Calculated properties

Sc5PdGa4 (P4/mmm) / PET-OMAD-S (machine-learned potential) / arithmetic mean of the Voigt and Reuss shear moduli 36.22 GPa / Hill-averaged Young's modulus 95.40 GPa / elastic stiffness coefficient c11 108.0 GPa / elastic stiffness coefficient c12 77.03 GPa / elastic stiffness coefficient c13 77.75 GPa / elastic stiffness coefficient c33 100.5 GPa
BFe (Pnma), (001) slab, 4.0 Å slab / WC / workfunction 4.87 eV; vs experimental value: BFe (Pnma): work function 3.6 eV
In2PdPt (P4/mmm) / DFT (r2SCAN) / K0 147 GPa
B6CrHf2 (P-31m), Zr on the Hf site, 1/6 substitution / DFT (PBEsol) / near-Fermi-level density of states (DOS, window half-width ≈ 0.4 eV) 0.271 states/eV per atom / near-EF spin polarization 38.49 % / net spin magnetic moment per cell 5.636 Bohr magnetons / maximum local spin moment 1.786 Bohr magnetons
Au7Ca (Fm-3m), neutral Ca-on-Au antisite defect (next to 10 Au and 2 Ca), Ca-rich limit, 32-atom supercell / DFT (r2SCAN) / ΔEf -1.44 eV
Ag5Rh4 (I4/mmm) / DFT (PBEsol) / optical reflectivity at a wavelength of 589 nm 68.80 % / real part of the complex refractive index at 589 nm 2.633 / absorption index k at 193 nm 1.529
FeTa3 (Pm-3n) / hybrid DFT (HSE06) / near-Fermi-level density of states (DOS, window half-width ≈ 0.4 eV) 0.504 states/eV per atom
La2MnPt3As4 (P-4m2), neutral La vacancy, 30-atom cell / hybrid DFT (HSE06) (remark: not the ground state) / near-Fermi-level density of states (DOS, window half-width ≈ 0.4 eV) 0.233 states/eV per atom / near-EF spin polarization 1.10 % / net spin magnetic moment per cell 13.02 Bohr magnetons / maximum local spin moment 4.241 Bohr magnetons
BaCa3Pd (I4mm), (100) slab, 5.7 Å slab / DFT (PBEsol) / specific surface energy 0.47 J/m^2
B20 NiSi, Bi on the Ni site, 1/16 substitution / BEEF-vdW (remark: doubtful: the average over energy may be far from the value at the Fermi level itself, and can even change the other way) / near-Fermi-level density of states (DOS, window half-width ≈ 0.4 eV) 0.390 states/eV per atom
Ag2Cu3F8 (C2/m) / DFT (r2SCAN) (remark: doubtful) / effective mass of electrons 8.61 mₑ
BaPPd (P63/mmc) / MACE-MPA-0 (machine-learned potential) / elastic stiffness coefficient c44 24.78 GPa / Poisson's ratio νH in the Hill approximation 0.320 / longitudinal wave speed cL in a polycrystal 4.083 km/s / aggregate shear-wave velocity VS 2.102 km/s / θD from the mean sound velocity 241.2 K